When Br2 P1 Rh1 (C2/m) (temperature: 300) is calculated with r2SCAN+rVV10, the lattice thermal conductivity in its best direction at 300 K by the Boltzmann equation in r2SCAN is 11.88 W/(m K), the mean lattice thermal conductivity with one isotope of each element at 300 K by the Boltzmann equation in r2SCAN is 7.19 W/(m K), the share of the heat-carrying phonons' scattering that is by four-phonon collisions at 300 K by the Boltzmann equation in r2SCAN is 7.0 %, the free path beyond which half of the heat is carried at 300 K by the Boltzmann equation in r2SCAN is 42.1 nm, the lattice thermal conductivity along a at 300 K by the Boltzmann equation in r2SCAN is 9.58 W/(m K) and the lattice thermal conductivity along b at 300 K by the Boltzmann equation in r2SCAN is 1.12 W/(m K).
We ran r2SCAN on TmAgO2 (R-3m) and found that its lattice thermal conductivity in its best direction at 300 K by the Boltzmann equation in r2SCAN is 14.93 W/(m K) and its rise in the lattice thermal conductivity in r2SCAN at 300 K with one isotope of each element is 0.38 %.
When In1 O3 Pr1 (Pnma) is calculated with r2SCAN, the lattice thermal conductivity in its best direction at 300 K by the Boltzmann equation in r2SCAN is 3.95 W/(m K).
When As1 P1 Sn1 Zn1 (I2_12_12_1) is calculated with r2SCAN+rVV10, the lattice thermal conductivity in its best direction at 300 K by the Boltzmann equation in r2SCAN is 25.81 W/(m K).
When Cd1 Mg2 S4 Zn1 (I-42m) is calculated with r2SCAN, the lattice thermal conductivity in its best direction at 300 K by the Boltzmann equation in r2SCAN is 10.87 W/(m K).
We ran r2SCAN on Ce1 Hf3 O8 (P1) and found that its lattice thermal conductivity in its best direction at 300 K by the Boltzmann equation in r2SCAN is 5.55 W/(m K).
We ran r2SCAN+rVV10 on RbAgHfTe3 (P21/m) and found that its lattice thermal conductivity in its best direction at 300 K by the Boltzmann equation in r2SCAN is 1.64 W/(m K).
We ran r2SCAN on Ag2 Al1 In1 O4 (P-3m1) and found that its lattice thermal conductivity in its best direction at 300 K by the Boltzmann equation in r2SCAN is 17.88 W/(m K) and its rise in the lattice thermal conductivity in r2SCAN at 300 K with one isotope of each element is 0.73 %.